Calculated properties

formula & case & method & remark & quadrupole coupling C_Q of ⁷¹Ga [MHz] \\
\hline
amorphous InGaZnO$_{4}$ cooled from the melt at 3 K/ps & Ga atom (bonded to 4 O at 1.82 to 1.90 Å), melt-quench model no. 5, without defects & HSE06 on r²SCAN geometries & such values missed their lab check; a learned potential made the glass & 19.4 \\